CaMg5La4 [P4/mmm], (110) surface, 11.1 Å film by SOGGA (remark: doubtful) => electronic density of states near the Fermi level (within about 0.2 eV) 1.068 states/eV per atom
ThZrTiO6 [Cm] by DFT-PBEsol => volume per atom 13.6 Å³/atom